DFT results

| Compound | Symmetry | Case | Functional | Remark | Surface energy γ [J/m2] |
|---|---|---|---|---|---|
| Ag2Te2Se | C2/m | (100) surface, 10.4 Å film | vdW-DF2 | doubtful: it includes the strain energy of another functional's geometry | 0.36 |